Simulation summary

| compound | symmetry | case | theory | remark | result |
|---|---|---|---|---|---|
| cesium auride oxide (Cs3AuO) | P63/mmc | neutral cesium vacancy defect (Vac_{Cs}), 30-atom cell, chemical potentials of the pure elements | DFT-PBEsol | - | formation energy 2.29 eV |
| (100)-oriented Sr3SiO surface | Pnma | 10.6 Å thick film | DFT-PBEsol | - | surface energy σ 0.63 J/m2 |
| Ba3SrPt3 | R-3 | neutral strontium interstitial (Sr_{i}), 28-atom supercell | OFR2 | - | D(E) averaged from about 0.4 eV below to about 0.4 eV above EF 0.498 states/eV per atom |
| Mg10Zn3Ga3 | P-62m | copper replacing magnesium (Cu_{Mg}) (next to 3 Ga, 2 Mg and 3 Zn), substitution level 1/20 | DFT (r2SCAN) | - | lattice parameter a 7.963 angstrom; cell length c 5.528 angstrom; average distance from the impurity site to the 8 nearest atoms 2.652 angstrom; ΔV/V (per-atom volumes) -2.775 % |
| gadolinium chromate(V) (GdCrO4) | - | (110) film, approx. thickness 10 Å, S instead of the outermost O | DFT-PBEsol | - | magnetization M 1.33 μB/atom |
| TaNb2VC2 | P3m1 | - | MACE-MPA-0 (machine-learned potential) | - | elastic stiffness constant C44 68.32 GPa; ν (Hill average) 0.330; isotropic aggregate VP 6.351 km/s; polycrystalline shear wave velocity 3.201 km/s; ΘD (elastic) 451.2 K |
| Ti2Rh9Zn | P4/mmm | neutral titanium on the zinc site (Ti_{Zn}), 48-atom supercell | DFT-PBEsol | - | D(E) averaged from about 0.4 eV below to about 0.4 eV above EF 0.898 states/eV per atom |
| (010)-oriented Sc4AsTe4 surface | C2/m | 6.0 Å thick film | hybrid DFT (HSE06) | - | theoretical energy gap 0.00 eV |
| NiCr2Te4 | I41/amd | neutral chromium on the nickel site (Cr_{Ni}), 28-atom cell, chemical potentials of the pure elements | MACE-MPA-0 (machine-learned potential) | - | formation energy 0.79 eV |
| MgCdZn2Te4 | I-4 | neutral Mg vacancy, 40-atom cell, from the pure elements | hybrid DFT (HSE06) | doubtful: it includes the strain energy of another functional's geometry | formation energy 4.20 eV |
| Rb2WClI3Br2 | Cm | - | DFT (r2SCAN) | - | cell volume per atom 36.6 Å^3/atom |
| MgZnSe2 | Cm | aluminum replacing zinc (Al_{Zn}) (site 1 of 2), +0.8% (10-10) biaxial strain ({211} of the parent cubic lattice), 1 out of 8 replaced | hybrid DFT (HSE06) | - | theoretical largest gap near EF 2.403 eV; theoretical occupied-unoccupied gap 0.000 eV |
| (100)-oriented Co4Ni5 surface | I4/mmm | 3.7 Å thick film | hybrid DFT (HSE06) | - | magnetization M 1.33 μB/atom |
| ZrIr2Zn | Fm-3m | Pd substituting for Ir, 1 in 16 | DFT-PBEsol | - | energy of substitution 0.03 eV |
| MnBiS2Cl | Pnma | neutral chlorine vacancy defect (Vac_{Cl}), 40-atom cell, chemical potentials of the pure elements | r2SCAN+rVV10 | not the ground state; doubtful: it includes the strain energy of another functional's geometry | formation energy 3.83 eV |
| (110)-oriented GaAlGe surface | F-43m | 8.8 Å thick film | mBEEF | doubtful | E_vac − EF 4.52 eV |
| NbMoSn4 | I4/mcm | Bi substituting for Sn, 1 in 16 | optB88-vdW | doubtful: it includes the strain energy of another functional's geometry | energy of substitution 0.37 eV |
| (100)-oriented KAg2SbSe4 surface | I-42m | 17.5 Å thick film | hybrid DFT (HSE06) | - | electron affinity 4.10 eV |
| HgZn2S2Se | P3m1 | Tl substituting for Hg, 1 in 4 | SCAN | doubtful: the moment doesn't fit the electron count, so bands are partly filled on this k-mesh | net spin magnetisation per cell 0.778 Bohr magnetons; maximum atom-resolved spin moment 0.174 Bohr magnetons |
| (001)-oriented TaAsTe surface | Immm | 6.4 Å thick film | hybrid DFT (HSE06) | doubtful: it includes the strain energy of another functional's geometry | surface energy σ 1.19 J/m2 |
| Ag3O4 | P21/c | (010) surface, 13.8 Å film | DFT-PBEsol | - | D(E) averaged from about 0.2 eV below to about 0.2 eV above EF 0.579 states/eV per atom |
| InAl6Sb7 | R3m | gallium replacing indium (Ga_{In}), substitution level 1/4 | RS-DDH | - | theoretical largest gap near EF 1.387 eV; theoretical occupied-unoccupied gap 1.387 eV |
| Mg3Pb4S7 | R-3m | - | DFT-PBEsol | - | D(E) averaged from about 0.4 eV below to about 0.4 eV above EF 0.044 states/eV per atom |
| MoNi5 | F-43m | W substituting for Mo, 1 in 4 | WC | - | D(E) averaged from about 0.4 eV below to about 0.4 eV above EF 0.963 states/eV per atom |
| PdNi | - | (001) film, about 9 Å thick ({311} on the underlying cubic axes) | DFT (LDA) | - | D(E) averaged from about 0.2 eV below to about 0.2 eV above EF 1.583 states/eV per atom; spin polarisation near the Fermi level -71.51 %; maximum atom-resolved spin moment 0.822 Bohr magnetons |
| Pt6Ga8Si | R-3 | - | hybrid DFT (HSE06) | - | theoretical energy gap 0.00 eV |
| Hf3Zr2S2Se8 | - | phosphorus replacing selenium (P_{Se}) (site 4 of 8) in a sheet, x_P = 6.25% | hybrid DFT (HSE06) | - | theoretical largest gap near EF 1.020 eV; theoretical occupied-unoccupied gap 0.000 eV |
| CdCrF6 | R-3 | Bi substituting for Cd, 1 in 4 | LDA+U | doubtful | theoretical largest gap near EF 1.518 eV |
| HfVSe3Te | Cm | sheet, layer number N = 1 | DFT-PBEsol | - | magnetization M 0.22 μB/atom |
| TaRhSi | Pnma | niobium replacing tantalum (Nb_{Ta}), substitution level 1/8 | hybrid DFT (HSE06) | doubtful: the average over energy may be far from the value at the Fermi level itself, and can even change the other way | D(E) averaged from about 0.4 eV below to about 0.4 eV above EF 0.198 states/eV per atom |
| MgCu2GeSe4 | I-42m | neutral copper on the magnesium site (Cu_{Mg}), 32-atom supercell | DFT (r2SCAN) | - | average outward breathing displacement of the defect's nearest neighbours -0.137 angstrom; maximum displacement of a host atom from its unrelaxed position 0.137 angstrom |
| LiYF4 | I41/a | (001) surface, 10.7 Å film | DFT-PBEsol | - | ionization potential (IP) 8.79 eV |